tetragonal ordered Hf₀.₇₅Zr₀.₂₅O₂ (space group No. 111) was studied in DFT-PBEsol (remark: without LO-TO splitting), where its highest-frequency Γ mode without LO–TO splitting equals 711 cm⁻¹. Within DFT-PBEsol, tetragonal Ga₂ZnHf (space group No. 139) is found to have an enthalpy of formation of -0.36 eV/atom. trigonal Al₂Hg₉Ge₄F₂₄ (space group No. 147) was studied in r2SCAN+D4, from the optical spectrum, where its conduction-electron plasma energy equals 4.75 eV. Within DFT-HSE06, orthorhombic ScLiO₂ (space group No. 62) is found to have a calculated Eg^dir of 5.90 eV. Li4IrN2 (space group P63/mmc) was studied in anisotropic Eliashberg theory in r2SCAN, where its superconducting transition temperature from anisotropic Eliashberg theory with the r2SCAN functional equals 0.0 K. Within rev-vdW-DF2, trigonal Sb₂PTe₃I₃ (space group No. 157) is found to have a ρ of 5.55 g/cm^3 and a signed distance to the hull of all other phases (positive above) of 43 meV/atom. Within DFT-r2SCAN, trigonal Cd₂MgPrCsS₅ (space group No. 156) (remark: 4f levels left out) is found to have a calculated band gap of 2.46 eV. Within DFT-r2SCAN, rhombohedral MoW₂Ti₂ScC₆ (space group No. 160) is found to have a ρph(300 K) along the best-conducting direction (r2SCAN) of 82.70 μΩ-cm, a ratio of the largest to the smallest principal resistivity calculated with r2SCAN of 13.83, a Ziman resistivity ρe-ph at T = 77 K (r²SCAN) of 17.93 μΩ-cm, a phonon-limited (1/ρ)(dρ/dT) at T = 300 K from r2SCAN of 0.405 % per K, a r2SCAN Drude scattering time τ at 300 K of 6.8 fs and a Drude plasma frequency calculated with r2SCAN of 2.45 eV. Y2Bi2Te (space group P4/nmm) was studied in DFT-r2SCAN, where its magnetic moment per atom equals 0.00 μB/atom. Y2VO5 (space group Pnma) (temperature: 300) was studied in DFT-r2SCAN, where its four-phonon scattering rate of heat-carrying phonons normalized to their total rate at 300 K (Boltzmann equation, r2SCAN functional) equals 3.2 % and its MFP below which phonons contribute 50% of κ_lat at 300 K (r²SCAN, BTE) equals 64.5 nm. orthorhombic AgNa₂PS₄ (space group No. 31) was studied in revTPSS, where its magnetic moment per atom equals 0.00 μB/atom. Within DFT-HSE06, tetragonal ordered PtTe₀.₅Se₀.₅ (space group No. 94) is found to have a volume of 21.9 Å³/atom.